Computed values

Y5NiPb3 (P63/mcm), neutral yttrium antisite on the lead site, 36-atom cell, from the pure elements; PBEsol; E_f: 2.4 eV
Zr2Sn3S3Se7 (Cm), neutral interstitial fluorine, 30-atom cell, from the pure elements; HSE06+D3(BJ) (remark: doubtful: it includes the strain energy of another functional's geometry); E_f: -2.6 eV
Ti2Si (I4/mcm); HSE06 (remark: doubtful: it includes the strain energy of another functional's geometry); formation energy: -0.7 eV/atom
Cs2IrOCl5 (Cmcm); r2SCAN; lattice parameter a: 7.160 Å; b-axis lattice constant: 16.68 Å; cell parameter along the c axis: 8.680 Å
ZrSn2S3Se3 (P3m1), phosphorus incorporated on the sulfur sublattice (site 3 of 3), 1 in 12; SevenNet-0+D3(BJ) (machine-learned potential); substitution energy: 1.1 eV
Ca2ScPt7P3 (I-4m2); r2SCAN; lattice parameter a: 4.040 Å; cell parameter along the c axis: 27.15 Å
CoNi2Al4(100) slab (C2/m), 8.8 Å film; WC (remark: doubtful: it includes the strain energy of another functional's geometry); surface energy: 1.8 J m⁻²
Pt3Al (I4/mcm), W substituting for Pt (site 1 of 2), 16.7% W; MS1; electronic DOS in a window of about ±0.4 eV centered on the Fermi energy: 0.820 states/eV per atom
Co9AgCu2 (C2/m), manganese incorporated on the copper sublattice, 1 in 8; PBEsol; electronic DOS in a window of about ±0.4 eV centered on the Fermi energy: 1.205 states/eV per atom; spin polarization P close to the Fermi level: -67.75 %; net spin magnetic moment per cell: 62.7 μB; largest local spin magnetic moment μ_spin: 2.435 μB
Ba6Pt2Au(10-10) slab (P-31m), 6.8 Å film; WC; work function φ: 1.2 eV
NaLi4NBr2 (R-3m); MGGAC; average electron effective mass: 0.39 mₑ
Rh2Ge (Pnma), (100) surface, 8.1 Å film; HISS; electronic DOS in a window of about ±0.2 eV centered on the Fermi energy: 0.417 states/eV per atom
PdNiF6 (R-3); HSE06; calculated bandgap: 3.1 eV
In4Ga2P3As3 (Pm), neutral gallium antisite on the indium site (site 1 of 4), 24-atom cell; HSE12s; calculated widest DOS gap near the Fermi level E_F: 0.965 eV; calculated energy gap between occupied and unoccupied states: 0.965 eV
NiGeP3 (Cc); PET-OMat-S (machine-learned potential); bulk elastic modulus: 97 GPa
Pt2Al3 (P-3m1), Mg substituting for Pt, 1 in 18; r2SCAN; substitution energy: 3.3 eV
SrCuO2 (Cmcm), (100) surface, 8.9 Å film; BEEF-vdW; electronic DOS in a window of about ±0.2 eV centered on the Fermi energy: 0.272 states/eV per atom
RhHg2 (P4/mmm), zinc incorporated on the mercury sublattice, 1 in 16; r2SCAN; electronic DOS in a window of about ±0.4 eV centered on the Fermi energy: 0.378 states/eV per atom
Zr3S2Se4 (C2/m), sheet, 3 layers; GLLB-SC (remark: doubtful); average electron effective mass: 0.47 mₑ
FeZnSnO4 (Imma); HSE06; electronic DOS in a window of about ±0.4 eV centered on the Fermi energy: 0.027 states/eV per atom; spin polarization P close to the Fermi level: -97.53 %; largest local spin magnetic moment μ_spin: 3.591 μB
GaAl2P2As (Cm), neutral P vacancy (next to 3 Al and 1 Ga), 36-atom cell, from the pure elements; revTPSS (remark: doubtful: it includes the strain energy of another functional's geometry); E_f: 4.1 eV
Cu3AgP4Se4 (Pm); PET-OMat-S (machine-learned potential); polycrystalline shear wave velocity: 2.134 km/s; Debye temperature from elastic constants: 260.1 K
Mn2Co3Ge (Cmmm); vdW-DF2 (remark: doubtful: it includes the strain energy of another functional's geometry); formation energy: 0.0 eV/atom
GaAl3P3Sb (P3m1), zinc incorporated on the gallium sublattice, 1 in 4; PBEsol (remark: doubtful: the moment doesn't fit the electron count, so bands are partly filled on this k-mesh); net spin magnetic moment per cell: 0.555 μB; largest local spin magnetic moment μ_spin: 0.065 μB